Calculated properties

Zn₄Cd₄SeO₇ (Cm), middle one of the dopant pairs by DFT-r2SCAN → shortest distance between the two Se atoms 3.655 Å
Li2H2Zn2C2SeO7 (Pm), middle pair by DFT-HSE06 → shortest distance between the two Se atoms 3.426 Å
Ca₃Cs₃SeI₈ (P1), small pair separation by DFT-HSE06 → shortest distance between the two Se atoms 2.396 Å
ordered Ir₃Te₇.₅Se₀.₅ (P1), middle one of the dopant pairs by DFT-r2SCAN → shortest distance between the two Se atoms 3.541 Å